{"compound": "amorphous In-Ga-O with In:Ga = 1:1", "system": "O atom (bonded to 2 In and 1 Ga; to 3 In and 1 Ga without the defect; 2.64 Å from the defect) at an O vacancy (charge +2; the missing O was bonded to 3 In and 1 Ga; nearest metals In at 2.2 Å, Ga at 2.3 Å, In at 2.5 Å, In at 2.6 Å and Ga at 3.8 Å)", "method": "HSE06 on r²SCAN geometries", "remark": "such values missed their lab check; a learned potential made the glass", "nuclear quadrupole coupling constant C_Q of ¹⁷O [MHz]": 4.78}
{"compound": "boron nitride", "space_group": "F-43m", "system": "migration of the titanium interstitial, path: the lowest for long-range travel, charge +2", "method": "PBEsol", "remark": "not checked against measurements", "migration energy [eV]": 1.01}
{"compound": "alpha-quartz SiO2", "space_group": "P3221", "system": "P on Si's site, net spin 1 μB at charge 0 and 0 μB at charge -1, in a metastable form at charge -1", "method": "HISS", "remark": "one charge is never the lowest (negative U); this method missed its lab check", "(0/-) thermodynamic transition level above the valence band edge [eV]": 6.50, "(0/-) thermodynamic transition level below the conduction band edge [eV]": 2.47}
{"compound": "low-density a-InGaZnO4 model with ρ = 5.24 g·cm⁻³", "system": "O atom (neighbours Ga at 1.84 Å (which has 4 O), Ga at 1.93 Å (5 O), In at 2.11 Å (5 O); 2.54 Å from the defect) at an O vacancy holding one H (charge +1; as H on metal; the missing O was bonded to 1 In, 1 Ga and 1 Zn; nearest metals Zn at 1.9 Å, In at 2.2 Å, Zn at 2.7 Å, Ga at 2.9 Å and In at 3.2 Å)", "method": "HSE06 ΔSCF on r²SCAN geometries", "remark": "not checked against measurements; a learned potential made the glass; without the cell's charged background, about 0.2 eV higher per unit of positive charge", "oxygen 1s core-level binding energy minus its mean value in the film without defects [eV]": 0.76}